Calculated properties

## La$_2$GeI$_2$ (R-3m)
r2SCAN+D4 results
electron effective mass: 0.51 m_0

## LaPa$_3$O$_9$ (P3m1)
HSE06 results
calculated band gap E$_g$: 3.98 eV

## Ac$_2$SnTe$_4$Se$_3$ (Ama2)
r2SCAN+rVV10 results
frequency of the softest optical mode at the Brillouin-zone center: 12 cm^-1
highest Γ-point phonon frequency without LO–TO splitting: 179 cm^-1

## CdSnP$_2$ chalcopyrite
LDA results
average volume per atom: 24.4 Å^3/atom

## NaCa$_4$Nb$_3$S$_{12}$ (P2$_1$/c)
r2SCAN results
heat of formation: -1.60 eV atom⁻¹

## Tl$_3$NbO$_4$ (P-3)
r2SCAN+rVV10 results
calculated band gap E$_g$: 3.12 eV

## Ge$_2$SiO$_4$(BO$_3$) (P1)
r2SCAN+rVV10 results
average volume per atom: 14.1 Å^3/atom

## Ba$_2$FeTaO$_6$ (Fm-3m)
r2SCAN results
maximum local moment m$_{max}$: 3.96 μB
saturation magnetic polarisation J$_s$: 0.00 T
E(lowest non-FM order) − E(FM): -29 meV per magnetic atom

## Th$_2$SbAsN$_2$ (P-4m2)
r2SCAN+rVV10 results
average volume per atom: 22.1 Å^3/atom

## Ca$_2$SbO$_3$(OH)$_3$ (Cm)
HSE06 results
calculated minimum vertical gap between the valence and conduction bands: 5.25 eV
calculated band gap including spin-orbit coupling: 5.13 eV

## BaAs$_2$ (P2$_1$/c)
an independent-particle absorption spectrum (r2SCAN+rVV10, shifted to HSE06's gap) results
birefringence (λ = 589 nm): 0.721
RI at 589 nm: 3.78
calculated absorption onset offset E$_{onset}$ − E$_g$: 0.40 eV

## SrTl$_3$ (Pm-3m)
PBEsol, at 300 K with vibrations results
finite-temperature volume V at 300 K (DFT-PBEsol, vibrations included): 29.89 Å^3/atom

## LuTa$_3$C$_3$N (P4/nmm)
LDA results
magnetization M: 0.00 μB per atom

## Cs$_2$SbF$_7$ (Fm-3m)
r2SCAN results
D$_{calc}$: 4.12 g/cm^3
energy relative to the most stable decomposition products: 230 meV atom⁻¹
cohesive energy of the solid: 3.60 eV atom⁻¹

## TaO(PO$_4$) (Ama2)
r2SCAN results
optical dielectric constant: 3.83
frequency of the softest optical mode at the Brillouin-zone center: 28 cm^-1
maximum zone-center phonon frequency with LO-TO splitting: 1235 cm^-1
average frequency ω$_{avg}$ of the polar lattice vibrations: 262 cm^-1

## B2 RuAl (Pm-3m)
isotropic Eliashberg theory in PBEsol results
isotropic Migdal–Eliashberg critical temperature: 0.1 K

## GaOCl (Pca2$_1$)
HSE06+D3 results
calculated band gap E$_g$: 4.37 eV

## NbTcSb (F-43m)
PBEsol results
logarithmically averaged phonon energy ħω_log: 14.6 meV
defect-free London length λ$_L$: 62 nm
superconducting coherence length in the clean limit: 15 nm
superconducting gap anisotropy on the Fermi surface: 26 %
λ$_{ep}$⟨(ħω)²⟩: 351 meV²

## NdOs2BeB (F222)
r2SCAN results
average volume per atom: 15.9 Å^3/atom

## beta-HfNBr (R-3m)
r2SCAN+rVV10 results
remark: without LO-TO splitting
maximum zone-center phonon frequency (no LO-TO splitting): 615 cm^-1

## SrGa2O4 (Pnma)
r2SCAN, averaged at 300 K results
average hole effective mass: 4.28 m_0

## KSnBiAs2 (R3m)
r2SCAN with spin-orbit coupling results
uniaxial spin fraction at the CB edge (r2SCAN): 50 %
CB-edge spin splitting Δ$_c$ from r2SCAN: 815 meV
VBM spin splitting (r2SCAN): 92 meV
r²SCAN conduction-band-edge Rashba constant: 1.42 eV Å
valley splitting at the valence band maximum (r2SCAN): 0.000 meV

## SrTa2S4 (Pmm2)
r2SCAN results
average volume per atom: 20.9 Å^3/atom

## LaCuTeSe (P3m1)
r2SCAN results
average volume per atom: 28.3 Å^3/atom